Simulation summary

CoAl3 (P42/mnm), neutral Co vacancy, 32-atom cell
functional: GGA-PBEsol
density of states within about 0.4 eV of the Fermi energy: 0.299 states/eV per atom

NbNi2 (Cmcm), (110) surface, 7.7 Å film
functional: HSEsol
remark: doubtful: it includes the strain energy of another functional's geometry
surface formation energy: 2.54 J/m^2

Zr5Sn3S (P63/mcm, #193), neutral vacant sulfur site (Va_S), 36 atoms per supercell
functional: r2SCAN+D3(BJ)
remark: doubtful: the average over energy may be far from the value at the Fermi level itself, and can even change the other way
density of states within about 0.4 eV of the Fermi energy: 0.487 states/eV per atom

Mn2TiSe4 (P-1, #2)
functional: GGA-PBEsol
net magnetization: 1.03 μB per atom

Ba2Cu2CoO2S2 (I4/mmm, #139), neutral vacant copper site (Va_Cu), 36 atoms per supercell
functional: r²SCAN
density of states within about 0.4 eV of the Fermi energy: 0.259 states/eV per atom
total spin magnetic moment of the cell: 11.47 Bohr magnetons
maximum spin magnetic moment on a single atom: 2.460 Bohr magnetons

NbCo5 (C2/c, #15), nickel replacing cobalt (Ni_Co) (next to 10 Co and 2 Nb), 1 out of 30
functional: r²SCAN
density of states within about 0.4 eV of the Fermi energy: 0.961 states/eV per atom
near-E_F spin polarization: -53.20 %
total spin magnetic moment of the cell: 40.12 Bohr magnetons
maximum spin magnetic moment on a single atom: 1.673 Bohr magnetons

Au4CuInSn6 (R3, #146)
functional: PBEsol+D3(BJ)
density of states within about 0.4 eV of the Fermi energy: 0.393 states/eV per atom

V2OH2F2 (C2/c, #15)
functional: r²SCAN
bulk modulus: 79 GPa

Al2PAs (Pca21), neutral P vacancy, 32-atom cell
functional: HSE
calculated occupied-unoccupied gap: 0.344 eV
total spin magnetic moment of the cell: 1 Bohr magnetons
maximum spin magnetic moment on a single atom: 0.123 Bohr magnetons

Nb4GaTe6Se2 (Imm2, #44), neutral niobium-on-tellurium antisite (Nb_Te) (site 2 of 3), 26 atoms per supercell
functional: r²SCAN
average outward displacement of the defect's nearest neighbors: -0.157 angstrom
maximum host-atom displacement: 0.291 angstrom

(110) Ta3Nb4Mn surface (P4/mmm, #123), film thickness 11.3 Å
functional: HSE
remark: doubtful: the cells may be in different spin or electronic states, so their differences needn't come from the stated change
density of states within about 0.2 eV of the Fermi energy: 0.897 states/eV per atom

CaLaAgSi3 (Fmmm, #69), gallium replacing silicon (Ga_Si) (site 1 of 2), 1 out of 12
functional: GGA-PBEsol
substitution energy: 0.13 eV

Ag2BiSbO2S2 (Imma, #74)
functional: OFR2
remark: doubtful: it includes the strain energy of another functional's geometry
formation enthalpy: -0.66 eV per atom

Mo3Se3I (R-3, #148), neutral vacant iodine site (Va_I), 28 atoms per supercell
functional: optB88-vdW
density of states within about 0.4 eV of the Fermi energy: 0.504 states/eV per atom

ScPtGaAl (Cmc21), Cd substituting for Al, 1 in 8
functional: r2SCAN+SOC
density of states within about 0.4 eV of the Fermi energy: 0.396 states/eV per atom

(110) Hf2Pt2AlSb surface (I-42d, #122), film thickness 4.4 Å
functional: MACE-MPA-0+D3(BJ) (machine-learned potential)
surface formation energy: 1.89 J/m^2